Computed values

Formula	Symmetry	System	Theory	Remark	Isotropic hyperfine parameter a for ¹¹B [MHz]	¹¹B anisotropic hyperfine constant b (A∥ = a + 2b) [MHz]
h-BN	P63/mmc	vacancy of B, at the measured lattice, charge -1, spin 1, about D3h symmetry, nucleus: B with 3 N at 1.44 to 1.45 Å, 2.81 Å from the atom with the most spin, mean of 3 alike	HSE06	in a test radical the isotropic part was over 25% off the all-electron value	-0.91	0.53